Calculated properties

Compound  Space group  Method  Result
InAlSn  Pm, No. 6  DFT (r2SCAN)  density 5.51 g/cm³; cohesive energy 3.04 eV/atom; states at Fermi level 0.31 per eV per atom
Y2WMoN6  Fm-3m, No. 225  DFT (r2SCAN)  energy of formation -0.88 eV per atom
GaMoTe2  F-43m, No. 216  r2SCAN+rVV10  density 5.01 g/cm³; energy above competing phases 258 meV/atom; cohesive energy 3.60 eV/atom; states at Fermi level 0.80 per eV per atom
Co6RhPt  P4/mmm, No. 123  DFT (r2SCAN)  density 11.21 g/cm³; energy above competing phases 25 meV/atom; cohesive energy 4.98 eV/atom; states at Fermi level 0.65 per eV per atom